Computed values

At the LAK on r2SCAN geometries level, an O atom (bonded to 2 In and 1 Ga; 3.46 Å from the defect) at interstitial H (charge +1; as a hydroxyl; nearest metals In at 2.6 Å, In at 2.6 Å, In at 3.0 Å, Ga at 3.0 Å and Zn at 3.3 Å) in reduced-density amorphous InGaZnO4 (ρ = 4.75 g cm⁻³) (remark: such values missed their lab check; a learned potential made the glass) shows a quadrupole coupling C_Q of ¹⁷O of 5.34 MHz.